First-principles data

HF adspecies on the Al termination of Al3Ta(110)
functional: RPBE//rev-vdW-DF2
remark: the same calculation in rev-vdW-DF2 missed its lab check on binding energies
adsorption free energy in the harmonic approximation at 200 °C and 10 Pa: 0.75 eV
adsorption free energy in the harmonic approximation at 300 °C and 10 Pa: 0.93 eV
adsorption free energy in the harmonic approximation at 400 °C and 10 Pa: 1.12 eV

Zn(C2H5)(acac) adsorbed on Cu(111), acac: acetylacetonate
functional: optB88-vdW//rev-vdW-DF2
remark: the same calculation in rev-vdW-DF2 missed its lab check on binding energies
adsorption free energy in the harmonic approximation at 200 °C and 10 Pa: 0.00 eV
adsorption free energy in the harmonic approximation at 300 °C and 10 Pa: 0.28 eV
adsorption free energy in the harmonic approximation at 400 °C and 10 Pa: 0.56 eV

SiI4 adsorbed on Mo/Si-terminated tetragonal MoSi2(110)
functional: RPBE//rev-vdW-DF2
remark: the same calculation in rev-vdW-DF2 missed its lab check on binding energies
adsorption free energy in the harmonic approximation at 200 °C and 10 Pa: -0.15 eV
adsorption free energy in the harmonic approximation at 300 °C and 10 Pa: 0.12 eV
adsorption free energy in the harmonic approximation at 400 °C and 10 Pa: 0.38 eV

SiH2Cl2/C54-TiSi2(111) (Si-terminated)
functional: rev-vdW-DF2
remark: this method missed its lab check on binding energies; some starts fell apart, so it may be short-lived
adsorption free energy in the harmonic approximation at 200 °C and 10 Pa: 0.71 eV
adsorption free energy in the harmonic approximation at 300 °C and 10 Pa: 0.96 eV
adsorption free energy in the harmonic approximation at 400 °C and 10 Pa: 1.20 eV

WO2Br on the (110) surface of tungsten
functional: RPBE//rev-vdW-DF2
remark: the same calculation in rev-vdW-DF2 missed its lab check on binding energies
adsorption free energy in the harmonic approximation at 200 °C and 10 Pa: -2.45 eV
adsorption free energy in the harmonic approximation at 300 °C and 10 Pa: -2.15 eV
adsorption free energy in the harmonic approximation at 400 °C and 10 Pa: -1.85 eV

CoCp(CO)2 adsorbed on Al/Co-terminated CoAl(110)
functional: optB88-vdW//rev-vdW-DF2
remark: the same calculation in rev-vdW-DF2 missed its lab check on binding energies; the program warned about an electronic state
adsorption free energy in the harmonic approximation at 200 °C and 10 Pa: -1.40 eV
adsorption free energy in the harmonic approximation at 300 °C and 10 Pa: -1.10 eV
adsorption free energy in the harmonic approximation at 400 °C and 10 Pa: -0.81 eV

cyclo[CH(SiH3)CHCHCHCH]* on Si-terminated IrSi(011) (lattice axes b < a < c)
functional: rev-vdW-DF2
remark: this method missed its lab check on binding energies; some starts fell apart, so it may be short-lived
adsorption free energy in the harmonic approximation at 200 °C and 10 Pa: -0.24 eV
adsorption free energy in the harmonic approximation at 300 °C and 10 Pa: 0.05 eV
adsorption free energy in the harmonic approximation at 400 °C and 10 Pa: 0.35 eV

CH3NCH2 adspecies on the Si termination of Mo3Si(110)
functional: RPBE//rev-vdW-DF2
remark: the same calculation in rev-vdW-DF2 missed its lab check on binding energies
adsorption free energy in the harmonic approximation at 200 °C and 10 Pa: 0.71 eV
adsorption free energy in the harmonic approximation at 300 °C and 10 Pa: 0.99 eV
adsorption free energy in the harmonic approximation at 400 °C and 10 Pa: 1.27 eV

Al(hfac)I2 adsorbed on Al-terminated θ-CuAl2(001), hfac: hexafluoroacetylacetonate
functional: RPBE//rev-vdW-DF2
remark: the same calculation in rev-vdW-DF2 missed its lab check on binding energies; an adsorbate has partly split; some starts fell apart, so it may be short-lived
adsorption free energy in the harmonic approximation at 200 °C and 10 Pa: 0.45 eV
adsorption free energy in the harmonic approximation at 300 °C and 10 Pa: 0.76 eV
adsorption free energy in the harmonic approximation at 400 °C and 10 Pa: 1.06 eV

cyclo[CH(CH3)CH2CH2CH2CH2](ads) on Rh(211)
functional: optB88-vdW//rev-vdW-DF2
remark: the same calculation in rev-vdW-DF2 missed its lab check on binding energies
adsorption free energy in the harmonic approximation at 200 °C and 10 Pa: 0.26 eV
adsorption free energy in the harmonic approximation at 300 °C and 10 Pa: 0.52 eV
adsorption free energy in the harmonic approximation at 400 °C and 10 Pa: 0.77 eV

Ir(EtCp)(chd) adsorbed on Ir(211), chd: 1,3-cyclohexadiene
functional: optB88-vdW//rev-vdW-DF2
remark: the same calculation in rev-vdW-DF2 missed its lab check on binding energies
adsorption free energy in the harmonic approximation at 200 °C and 10 Pa: -3.39 eV
adsorption free energy in the harmonic approximation at 300 °C and 10 Pa: -3.07 eV
adsorption free energy in the harmonic approximation at 400 °C and 10 Pa: -2.76 eV

Zn(C2H5)(dmap) adsorbed on Ni(111), dmap: 1-dimethylamino-2-propoxide
functional: rev-vdW-DF2
remark: this method missed its lab check on binding energies
adsorption free energy in the harmonic approximation at 200 °C and 10 Pa: -0.82 eV
adsorption free energy in the harmonic approximation at 300 °C and 10 Pa: -0.52 eV
adsorption free energy in the harmonic approximation at 400 °C and 10 Pa: -0.22 eV

CH3Cl* on Ni/Si-terminated NiSi(111)
functional: rev-vdW-DF2
remark: this method missed its lab check on binding energies
adsorption free energy in the harmonic approximation at 200 °C and 10 Pa: 0.66 eV
adsorption free energy in the harmonic approximation at 300 °C and 10 Pa: 0.86 eV
adsorption free energy in the harmonic approximation at 400 °C and 10 Pa: 1.06 eV

Al(CH3)BrCl adspecies on the Al termination of Al3Ti(110)
functional: r²SCAN+rVV10//rev-vdW-DF2
remark: the same calculation in rev-vdW-DF2 missed its lab check on binding energies
adsorption free energy in the harmonic approximation at 200 °C and 10 Pa: -0.58 eV
adsorption free energy in the harmonic approximation at 300 °C and 10 Pa: -0.32 eV
adsorption free energy in the harmonic approximation at 400 °C and 10 Pa: -0.05 eV

Al(N(CH3)2)Cl2 adsorbed at the Al/Ni-terminated (110) face of NiAl
functional: rev-vdW-DF2
remark: this method missed its lab check on binding energies
adsorption free energy in the harmonic approximation at 200 °C and 10 Pa: -0.76 eV
adsorption free energy in the harmonic approximation at 300 °C and 10 Pa: -0.48 eV
adsorption free energy in the harmonic approximation at 400 °C and 10 Pa: -0.20 eV

(CH3)3CNH2 adsorbed on Ru(0001)
functional: rev-vdW-DF2
remark: this method missed its lab check on binding energies
adsorption free energy in the harmonic approximation at 200 °C and 10 Pa: -0.14 eV
adsorption free energy in the harmonic approximation at 300 °C and 10 Pa: 0.12 eV
adsorption free energy in the harmonic approximation at 400 °C and 10 Pa: 0.37 eV